With DFT-r2SCAN, we obtain for ordered In2Se0.5S0.5 in Amm2 (+1.5% (001) biaxial strain) a DOS within ~0.2 eV of E_F of 0.209 states/eV per atom, an energy relative to the unstrained structure of 2.242 meV per atom and a mean in-plane normal stress in the tension-positive convention of 0.901 GPa.
With DFT (LDA), we obtain for Ni7Ge in P-6m2 a DOS within ~0.2 eV of E_F of 1.546 states/eV per atom, a spin polarization around the Fermi energy of -52.80 %, a highest spin moment of any atom of 0.461 μB, a magneto-crystalline anisotropy energy per atom (positive values indicate an easy axis) of 0.003 meV per atom, a magnetocrystalline anisotropy energy density (positive for an easy axis) of 0.051 MJ/m³ and a μ_orb of the most magnetic element of 0.023 μB.
Calculations on Be3 S5 Se2 Zn4 in R3m with MACE-MPA-0 (machine-learned potential) yield a bulk modulus B_0 of 78 GPa.
Calculations on Co1 Fe1 Si1 Ti1 in P4222 with SevenNet-0 (machine-learned potential) yield a polycrystalline shear wave velocity of 2.976 km s⁻¹ and a Θ_D (elastic) of 440.5 K.
With DFT-r2SCAN, we obtain for magnesium gallium oxide in Pnma ([100], [010] shear strain component = +3.38%) a m_e* of 0.28 m0.
Calculations on Fe1 Pt1 Se1 in P-3m1 with SOGGA yield a net magnetic moment μ of 0.9 μ_B/atom.
With DFT-r2SCAN, we obtain for Ba2 Pd2 Pt2 Sb3 in I-4m2 a formation enthalpy of -0.9 eV atom⁻¹.
With PET-MAD-S 1.6 (machine-learned potential), we obtain for In3AlGa2As3Sb3 in P31m a G_H of 27.38 GPa, a Young's modulus (Voigt–Reuss–Hill average) of 69.92 GPa, an elastic stiffness coefficient c11 of 91.87 GPa, an elastic stiffness coefficient c12 of 37.74 GPa, an elastic stiffness coefficient c13 of 25.09 GPa and an elastic stiffness coefficient c33 of 111.0 GPa.
With DFT-PBEsol, we obtain for ordered Ga0.8Al0.2P in R3m (+1.6% (0001) biaxial strain) a directionally averaged hole effective mass (harmonic mean) of 0.234 m0, an energy relative to the unstrained structure of 5.843 meV per atom and a mean in-plane normal stress in the tension-positive convention of 2.953 GPa.
With r2SCAN+D3(BJ), we obtain for C7H5BrO2 in P21 a m_e* of 3.99 m0.
Calculations on Cs4TaV3N8 in P-4m2 with DFT-HSE06 yield a calculated direct gap E_g,dir of 1.579 eV.
With GW (G0W0@r2SCAN), we obtain for Ba4 Bi1 I5 in Immm ([010], [001] shear strain component = +3.38%) a calculated direct gap E_g,dir of 2.466 eV.